BiCu2Sn [P-3m1], P-3m1 order with 25% unlike pairs
functional: DFT-r2SCAN
remark: doubtful
energy measured from that of the P-3m1 ordering with an unlike-pair fraction of 50%: -2.192 meV atom⁻¹

InScN2 [P-3m1], P-3m1 order with 25% unlike pairs
functional: revM06
remark: doubtful: it includes the strain energy of another functional's geometry
energy measured from that of the P-3m1 ordering with an unlike-pair fraction of 50%: -6.886 meV atom⁻¹